DFT results

1. TaSi2 in P6_222, randomly placed Ta atoms on Si sites, 3.2 per 100 lattice sites, or 5% of the Si sites: GGA-PBEsol typical distance from Ta to the nearest Ta 3.15 Å, typical distance from Ta to the nearest Si 2.60 Å, typical distance from Si to the nearest Si 2.56 Å
2. TaN in P-6m2, randomly placed Ta vacancies, 5.9 per 100 lattice sites, or 12% of the Ta sites: GGA-PBEsol typical distance from Ta to the nearest Ta 2.82 Å, typical distance from Ta to the nearest N 2.12 Å, typical distance from N to the nearest N 2.75 Å